First-principles data

Task: estimate the r2SCAN+rVV10 result for InSb4Te7 [P-3m1].
Answer: plasma frequency 1.44 eV, rms Fermi velocity 3.14 ×10⁵ m/s, resistivity times mean free path 78.2 ×10⁻¹⁶ Ω m², lowest plasma frequency 0.87 eV, highest plasma frequency 1.66 eV and resistivity times mean free path along best axis 61.0 ×10⁻¹⁶ Ω m²

Q: What does r²SCAN give for Hf3Ni4Ge4 [Immm]?
A: The permittivity at 633 nm (ε1) is 7.1 and the permittivity at 633 nm (ε2) is 20.

Q: What does r²SCAN give for Sc3Ir4Al8 [Fm-3m]?
A: The volume is 15.7 Å³ per atom.

Task: estimate the r2SCAN+U+rVV10 result for CrSbF10 [P2_1/c].
Answer: elastic constant (C46) 3.4 GPa

Q: What does r²SCAN give for Ca4Ni3Zn [Pmm2]?
A: The wavelength (dip in reflectance) is 500 nm and the reflectance (dip in reflectance) is 52 %.

Q: What does r²SCAN give for YSc2AuN [P4/mmm]?
A: The volume is 18.4 Å³ per atom.

Q: What does r2SCAN+rVV10 give for C6H6N6S [P2_1/c]?
A: The nearest neighbours (C–H) is 1.08 Å, the nearest neighbours (N–N) is 1.31 Å, the nearest neighbours (C–N) is 1.35 Å and the nearest neighbours (C–S) is 1.73 Å.

Task: estimate the r2SCAN+rVV10 shifted to the HSE06 gap result for C8H14Br2N2O2 [P21/c].
Answer: onset of direct absorption at 1 per μm 5.68 eV, calculated onset above band gap 0.12 eV, onset of direct absorption at 10 per μm 5.79 eV, direct absorption at 589 nm 0.00 per μm and efficiency of an ideal solar cell 0.5 μm thick by direct absorption 0.0 %

Task: estimate the r²SCAN result for Hf2GaN [R3m] (remark: metallic, and in good metals electrons carry most of the heat).
Answer: electronic thermal conductivity by Wiedemann Franz at 300 K 31 W/(m K), bulk over shear modulus 1.49, longitudinal sound speed 5.17 km/s, transverse sound speed 3.08 km/s, mean sound speed 3.41 km/s, Debye temperature 407 K and minimum lattice thermal conductivity 1.0 W/(m K)

Q: What does r²SCAN give for Ba8AgGe2 [C2/m]?
A: The resistivity times mean free path along worst axis is 113 ×10⁻¹⁶ Ω m² and the spin polarisation of current is 21 %.

Task: estimate the r2SCAN+U+rVV10 result for MgNiBr4 [R-3m].
Answer: electron density of states mass 7.2 m_e, effective density of conduction states at 300 K 4.8e+20 per cm³, distance to the next conduction band of its spin 0.06 eV, distance to the conduction bottom of the other spin 2.25 eV, hole mass 2.4 m_e and hole density of states mass 4.9 m_e

Q: What does r²SCAN give for Pt9Ga2Sb [P4/mmm]?
A: The mean Bader charge (Pt) is -0.34 e, the mean Bader charge (Ga) is 0.99 e and the mean Bader charge (Sb) is 1.10 e.

Task: estimate the r²SCAN result for Nb2NiP [P2_1/m].
Answer: reflectance (450 nm) 51 %, reflectance (550 nm) 51 %, reflectance (633 nm) 53 % and reflectance (650 nm) 54 %

Q: What does r²SCAN give for Ba3Rh4In2 [C2/m]?
A: The formation energy is -0.40 eV per atom.

Task: estimate the r2SCAN+rVV10 result for Ba6Sb2AsTe [P2_1/c].
Answer: electrons per atom (filled shells, Ba 5p) 6.0, band centre from the Fermi level (filled shells, Ba 5p) -14.52 eV, electrons per atom (filled shells, Sb 5s) 1.8, band centre from the Fermi level (filled shells, Sb 5s) -8.73 eV, electrons per atom (filled shells, Sb 5p) 4.9 and band centre from the Fermi level (filled shells, Sb 5p) -1.89 eV

Task: estimate the r2SCAN+U result for AgNiAlF6 [P-31c].
Answer: net magnetic moment 0.22 μB per atom

Task: estimate the r2SCAN+rVV10 result for C13H11FO4 [P-1].
Answer: bulk modulus 13 GPa

Q: What does r²SCAN give for MgGa2Al [Pnma]?
A: The unscreened plasma energy of free electrons is 5.37 eV, the least unscreened plasma energy over polarisations is 3.59 eV, the lowest plasmon is 14.07 eV, the plasmonic quality −ε1/ε2 at 633 nm is 0.65, the sunlight absorbed by an opaque piece is 22 % and the daylight through a 10 nm film is 8 %.

Task: estimate the r²SCAN result for Sr2CaGa2Ge2 [Immm].
Answer: interband ε2 (3 eV) 13 and interband ε2 (5 eV) 6.2

Task: estimate the r2SCAN+U result for Na2Ni(PO4)F [P21/c].
Answer: net magnetic moment 0.22 μB per atom

Q: What does r2SCAN shifted to the HSE06 gap give for RaAl2Sb2O7 [R32]?
A: The refractive index at 589 nm (across c) is 1.88 and the refractive index at 589 nm (along c) is 1.79.

Task: estimate the r²SCAN result for InTi3S6 [R-3] (remark: metallic, and in good metals electrons carry most of the heat).
Answer: bulk over shear modulus 1.53, longitudinal sound speed 4.21 km/s, transverse sound speed 2.49 km/s, mean sound speed 2.76 km/s, Debye temperature 288 K and minimum lattice thermal conductivity 0.63 W/(m K)

Q: What does r²SCAN give for AuInS2 [P6_3/mmc]?
A: The band centre from the valence band top (filled shells, S 3p) is -2.92 eV.

Task: estimate the r²SCAN result for UPH [P-6m2].
Answer: states at Fermi level with spin-orbit coupling 0.19 per eV per atom